aluminum on Co sites in the B20 CoSi(001) / N-terminated TiN(111) coincidence interface, one solute atom per 1.15 nm², matched at 6:15 surface cells, rotated by 0°, TiN strained by 1.5% and -2.4%; r2SCAN (remark: not checked against measurements; an idealized interface, with no sites tried inside the TiN; r2SCAN probably overstates its magnetism; may not be fully relaxed; the host has moments that may be an artifact; the interface was relaxed in a higher electronic state; the solute relaxes over 1 Å off that site); energy of the solute at its most stable segregation site minus that on a substitutional site in bulk CoSi -2.12 eV
Mn substituting for Si at the B20 CoSi(001)/O-terminated α-quartz SiO2(0001) coincidence interface, one solute atom per 1.54 nm², matched at 8:7 surface cells, rotated by 0°, SiO2 strained by 2.9% and 1.8%; RPBE (remark: not checked against measurements; an idealized interface, with no sites tried inside the SiO2; the partner has distorted; the host has moments that may be an artifact; the interface was relaxed in a higher electronic state); energy of the solute at its most stable segregation site minus that on a substitutional site in bulk CoSi -0.70 eV